Computed values

CdIn2O4 in No. 141, Bi-for-Cd substitution, substitution level 1/4 by OFR2 (remark: doubtful: it includes the strain energy of another functional's geometry) -> energy of substitution 1.10 eV
CFe2Ga2Y in No. 123, Zr-for-Y substitution, substitution level 1/4 by OFR2 (remark: doubtful: it includes the strain energy of another functional's geometry) -> energy of substitution 0.58 eV